DFT results

compound; space group; system; method; remark; computed band gap [eV]
trigonal WMo3Se2Te6; P3m1; under uniaxial strain of +1.5% in the [1-100] direction; rev-vdW-DF2; -; 0.53
Mg3ZnO4; Pm-3m; -; GW (G₀W₀@PBE); -; 4.22
trigonal HgZn3S4; P3m1; under biaxial strain of +2% in the (10-10) plane; PBE0@PBE; -; 2.45
trigonal RuCoNiSi6; P3m1; under biaxial strain of -0.75% in the (0001) plane; DFT (r2SCAN); -; 0.00
hexagonal SnZn2O3; P63mc; -; DFT-PBEsol; doubtful: the gap is so narrow that the bands may be crossed or inverted; 0.02
tetragonal Ba2Sb; I4/mmm; +5.4% shear deformation between [110] and [001]; DFT-PBE; -; 0.00
GeSe; -; sheet; DFT-PBE; -; 1.15
monoclinic ZrTi5N6; C2/m; under uniaxial strain of -1.2% in the [100] direction; revTPSS; -; 0.00